Task: estimate the DFT (PBEsol) result for ScPt3Ge in P4mm, tetragonal (on the lattice of YPt3Ge).
Answer: DOS within ~0.2 eV of EF 0.385 states/eV per atom, Young's modulus (Voigt–Reuss–Hill average) 97.36 GPa, elastic stiffness coefficient c11 189.1 GPa, elastic stiffness coefficient c12 86.64 GPa, elastic stiffness coefficient c13 93.13 GPa and elastic stiffness coefficient c33 229.2 GPa

Q: What does DFT (PBEsol) give for BaSrAl4Ge4 in Cmmm, orthorhombic (+4.5% shear strain between [100] and [001])?
A: The DOS within ~0.2 eV of EF is 0.213 states/eV per atom and the shear stress τ is 1.108 GPa.

Q: What does r²SCAN+SOC give for Ta3VCo2 in Fmm2, orthorhombic (+0.5% uniaxial strain along [001])?
A: The DOS within ~0.2 eV of EF is 0.892 states/eV per atom.

Q: What does HSE06 hybrid DFT give for Re5Fe3 in Cmmm, orthorhombic?
A: The DOS within ~0.2 eV of EF is 0.565 states/eV per atom.